Simulation summary

When InGa2P3 in Cmc21 is calculated with HSE06, the calculated smallest direct gap is 2.035 eV.
When F2 Xe1 in I4/mmm is calculated with DSH+SOC, the calculated smallest direct gap is 7.344 eV.
When Hf1 Nb1 Sn1 in Fmm2 is calculated with HSE06, the density of states within about 0.4 eV of the Fermi level is 0.676 states/eV per atom, the highest zone-centre vibration of the computed cell is 207.7 cm⁻¹ and the energy of mixing from Nb2Sn and Hf2Sn in the I4/mmm structure is 36.81 meV/atom.
We ran PET-OMAD-S (machine-learned potential) on C1 Ca2 Ge2 Os2 in C2/m (+2.4% shear strain between [010] and [001]) and found that its energy relative to the unstrained cell is 1.803 meV/atom and its shear stress is 1.336 GPa.
We ran HISS+SOC on Al2 Ta3 in P4/mbm and found that its density of states within about 0.2 eV of the Fermi level is 0.247 states/eV per atom.
We ran r²SCAN on Ir6 Mo1 Zr1 in P4/mmm and found that its resistivity from phonons at 300 K (in the basal plane) is 9.738 μΩ cm, its resistivity from phonons at 300 K (along c) is 9.679 μΩ cm, its electron-phonon coupling constant λ is 0.248 and its electrons' mean free path at 300 K is 16.14 nm.
When ordered Cs₀.₅K₀.₅Br in Fm3̄m is calculated with DD-RSH-CAM, the calculated smallest direct gap is 7.188 eV.
We ran r2SCAN+rVV10 on F6 Fe1 Sr1 in R3̄ and found that its energy of formation is -2.98 eV per atom.